When Li2AgAuO2 in Fmmm is calculated with DFT (PBEsol) (remark: doubtful), the hole effective mass (harmonic mean over directions) is 3.734 mₑ.
When a 2D form of ScBi2SbTe6 in Cm (1L) is calculated with WC, the hole effective mass (harmonic mean over directions) is 0.800 mₑ.
We ran rev-vdW-DF2 on SnPtS2Se2 in P2/m and found that its hole effective mass (harmonic mean over directions) is 0.370 mₑ.
When Sr3Zr2SnO9 in Cmmm is calculated with DFT (PBEsol) (remark: doubtful), the hole effective mass (harmonic mean over directions) is 1.176 mₑ.
We ran DFT (PBE) on Sr2NF in R-3m (remark: doubtful) and found that its hole effective mass (harmonic mean over directions) is 2.995 mₑ.
When Si3Ge3N8 in R-3m is calculated with DFT (LDA), the hole effective mass (harmonic mean over directions) is 0.809 mₑ.
When zincblende BeSe in F-43m is calculated with GLLB-SC, the hole effective mass (harmonic mean over directions) is 0.385 mₑ.
When In2GaAl3P6 in P31m is calculated with DFT (PBEsol), the hole effective mass (harmonic mean over directions) is 0.301 mₑ, the arithmetic mean of the Voigt and Reuss shear moduli is 40.43 GPa, the Young's modulus (Voigt–Reuss–Hill average) is 103.7 GPa, the highest Γ-point phonon frequency of the simulation cell is 412.8 cm-1, the energy relative to the composition-weighted average of InAlP2 and GaAlP2 in their P3m1 forms is -4.872 meV per atom and the Poisson's ratio (Voigt–Reuss–Hill average) is 0.282.
We ran DFT (LDA) on TiSiC2 in P6_3mc and found that its hole effective mass (harmonic mean over directions) is 0.721 mₑ.
When Hf2ZrTiS8 in P2/m is calculated with PBE+D3(BJ), the hole effective mass (harmonic mean over directions) is 0.581 mₑ.
We ran DFT (PBEsol) on Al2InGa3P6 in Cm and found that its hole effective mass (harmonic mean over directions) is 0.274 mₑ and its energy relative to the composition-weighted average of InGaP2 and AlGaP2 in their Cm forms is -0.516 meV per atom.
When MgScGaO4 in R3m is calculated with DFT (PBE) (remark: doubtful), the hole effective mass (harmonic mean over directions) is 1.500 mₑ.
When Al4AsP3 in P-43m is calculated with DFT (PBEsol), the hole effective mass (harmonic mean over directions) is 0.309 mₑ, the arithmetic mean of the Voigt and Reuss shear moduli is 44.33 GPa, the Young's modulus (Voigt–Reuss–Hill average) is 112.9 GPa, the highest Γ-point phonon frequency of the simulation cell is 423.9 cm-1, the energy relative to the composition-weighted average of AlP and AlAs in their F-43m forms is 5.386 meV per atom and the Poisson's ratio (Voigt–Reuss–Hill average) is 0.274.
We ran PBE+D3(BJ) on a sheet of Bi2Sb2SeSTe4 in Cm (1 layer) and found that its hole effective mass (harmonic mean over directions) is 0.423 mₑ.
We ran DFT (r2SCAN) on MgHgZnTe3 in P3m1 and found that its hole effective mass (harmonic mean over directions) is 0.192 mₑ, its arithmetic mean of the Voigt and Reuss shear moduli is 15.88 GPa, its Young's modulus (Voigt–Reuss–Hill average) is 42.27 GPa, its elastic stiffness c11 is 66.77 GPa and its elastic stiffness c12 is 30.97 GPa.
We ran DFT (PBEsol) on Hf3TiO8 in Immm and found that its hole effective mass (harmonic mean over directions) is 1.966 mₑ.
When 2H β-GaSe is calculated with r²SCAN+D4, the hole effective mass (harmonic mean over directions) is 0.273 mₑ. When it is measured, the hole mass is 0.8 m_e (hexagonal, in the basal plane).
When In3GaSe3S in Cm is calculated with r²SCAN+D3(BJ), the hole effective mass (harmonic mean over directions) is 0.296 mₑ.
We ran r²SCAN+D3(BJ)-ATM on Ag8S3O in F-43m and found that its hole effective mass (harmonic mean over directions) is 0.591 mₑ and its highest Γ-point phonon frequency of the simulation cell is 440.8 cm-1.
When a sheet of AuI in P42/ncm (3 layers) is calculated with r²SCAN+rVV10, the hole effective mass (harmonic mean over directions) is 0.392 mₑ.
We ran DFT (PBE) on TlAg3Se2 in C2/m and found that its hole effective mass (harmonic mean over directions) is 0.297 mₑ.
When CdInAlO4 in R3m is calculated with WC, the hole effective mass (harmonic mean over directions) is 2.890 mₑ.
When Ge3SnSi2N8 in Pm is calculated with DFT (PBE), the hole effective mass (harmonic mean over directions) is 1.576 mₑ and the energy relative to the composition-weighted average of Ge3Si3N8 and Ge3Sn3N8 in their Pm forms is 30.18 meV per atom.
We ran r²SCAN+D3(BJ) on a 2D form of Nb2SeS3Br4 in Cm (1L) (remark: doubtful) and found that its hole effective mass (harmonic mean over directions) is 3.710 mₑ.